Computed values

Q: What does rev-vdW-DF2 give for an ordered monolayer of the silanetriol C12H12O3Si (O-H* + R-Si(OH)3 → O-Si(OH)2R* + H2O, R = biphenyl-4-yl) on α-cristobalite SiO2(101) surface with 4.9 single silanol groups per nm² (2.45 × 10¹⁴ molecules/cm², 1 per cell) (remark: this kind of calculation missed its lab check; such tilts were far too large; the silanes aren't cross-linked)?
A: The chain tilt θ_t away from the perpendicular to the surface is 61 °.